With r²SCAN+rVV10, we obtain for a neutral Cd interstitial in MgCd2Zn3O6 (C2) (36-atom cell, from the pure elements) (remark: doubtful: it includes the strain energy of another functional's geometry) a defect formation energy of 1.87 eV.

Calculations on neutral interstitial H in cubic spinel CdIn₂O₄ (28-site supercell, all Δμ = 0 relative to the elemental phases) with DFT (PBEsol) (remark: doubtful) yield a defect formation energy of 0.49 eV.

Calculations on neutral interstitial O in InBAs₂ (P3m1) (36-site supercell, all Δμ = 0 relative to the elemental phases) with DFT (PBEsol) yield a defect formation energy of -1.47 eV.

With DFT (PBE), we obtain for a neutral Hf vacancy in ordered Hf₀.₅Zr₀.₅C (P4/mmm) (32-site supercell, all Δμ = 0 relative to the elemental phases) a defect formation energy of 9.04 eV.

With DFT (LDA), we obtain for a neutral Al vacancy in Ga₃AlAs₃Sb (Pm) (32-site supercell, all Δμ = 0 relative to the elemental phases) (remark: doubtful: it includes the strain energy of another functional's geometry) a defect formation energy of 3.17 eV.

With SevenNet-l3i5+D3(BJ) (machine-learned potential), we obtain for a neutral Al vacancy in Ga₂AlAs₃ (Cm) (30-site supercell, all Δμ = 0 relative to the elemental phases) a defect formation energy of 2.40 eV.

Calculations on a neutral C-on-Ge antisite (site 1 of 2) in Si₂CGe (P3m1) (32-site supercell, all Δμ = 0 relative to the elemental phases) with MS2 (remark: doubtful: it includes the strain energy of another functional's geometry) yield a defect formation energy of -0.95 eV.

With DFT (LDA), we obtain for a neutral Cu interstitial in rock-salt NaCl (Fm-3m) (32-atom cell, Na-rich) (remark: doubtful: it includes the strain energy of another functional's geometry) a defect formation energy of 3.78 eV.

Calculations on a neutral Si vacancy in chalcopyrite MgSiN₂ (32-site supercell, all Δμ = 0 relative to the elemental phases) with DFT (PBEsol) yield a defect formation energy of 11.84 eV.

Calculations on a neutral H interstitial in Mo (Im-3m) (32-atom cell, from the pure elements) with DFT (PBE) yield a defect formation energy of 0.63 eV.

Calculations on a neutral N self-interstitial in ordered Ge₁.₅Si₁.₅N₄ (Imm2) (28-site supercell, all Δμ = 0 relative to the elemental phases) with revPBE (remark: doubtful: it includes the strain energy of another functional's geometry) yield a defect formation energy of 4.76 eV.

With r²SCAN+D3(BJ)-ATM, we obtain for a neutral Al vacancy in AlInO3 (R3c) (40-atom cell, from the pure elements) a defect formation energy of 13.26 eV.

Calculations on a neutral Ta vacancy (site 2 of 2) in HfTa4C5 (C2/m) (30-atom cell, from the pure elements) with DFT (PBEsol) yield a defect formation energy of 5.09 eV.

With DFT (PBE), we obtain for a neutral Hf vacancy in a sheet of HfSe₂ (Hf-rich, in-plane εxx = εyy = +1%, 36 atoms per cell) (remark: doubtful: it includes the strain energy of another functional's geometry) a defect formation energy of 6.92 eV.

With WC, we obtain for a neutral Ta vacancy in HfTaC2 (R-3m) (32-atom cell, from the pure elements) (remark: doubtful: it includes the strain energy of another functional's geometry) a defect formation energy of 6.22 eV.

Calculations on a neutral C-on-N antisite in Hf3C2N (I4/mmm) (30-atom cell, from the pure elements) with DFT (PBEsol) yield a defect formation energy of 2.01 eV.

Calculations on a neutral H vacancy in Cu2H (C2/m) (36-atom cell, H-rich) with MACE-MPA-0 (machine-learned potential) yield a defect formation energy of -0.20 eV.

Calculations on a neutral Ta vacancy in Ta₆C₂N (P312) (27-site supercell, all Δμ = 0 relative to the elemental phases) with PET-MAD-S 1.6 (machine-learned potential) yield a defect formation energy of 4.01 eV.

Calculations on a neutral Si-on-Sn antisite in ordered Sn₀.₅Si₀.₅C (P6₃mc) (32-site supercell, all Δμ = 0 relative to the elemental phases) with DFT (PBE) yield a defect formation energy of -2.19 eV.

With DFT (r2SCAN), we obtain for a neutral Si vacancy (site 1 of 7) in ordered Sn₀.₀₆₂₅Si₀.₄₃₇₅Ge₀.₅ (P1) (32-site supercell, all Δμ = 0 relative to the elemental phases) (remark: doubtful: it includes the strain energy of another functional's geometry) a defect formation energy of 3.01 eV.

With PBEsol+D3(BJ), we obtain for a neutral Al-on-P antisite in GaAl2PAs2 (P3m1) (24-atom cell, from the pure elements) (remark: doubtful: it includes the strain energy of another functional's geometry) a defect formation energy of 3.52 eV.

In experiments on Nb (Im-3m), the vacancy formation energy is 2.6 eV (monovacancy formation enthalpy, positron annihilation). With rSCAN, we obtain for a neutral Nb vacancy in Nb (Im-3m) (32-atom cell, from the pure elements) (remark: doubtful: it includes the strain energy of another functional's geometry) a defect formation energy of 2.59 eV.

With PET-OMat-S (machine-learned potential), we obtain for a neutral Pd vacancy in PdAu (R-3m) (under -0.5% of biaxial strain in the (0001) plane ({111} on the underlying cubic axes), 32-atom cell, Pd-rich) a defect formation energy of 1.05 eV.

Calculations on a neutral O vacancy (site 1 of 4) in ordered Zr₀.₇₅Hf₀.₂₅O₂ (P-4m2) (48-site supercell, all Δμ = 0 relative to the elemental phases) with DFT (PBEsol) yield a defect formation energy of 6.04 eV.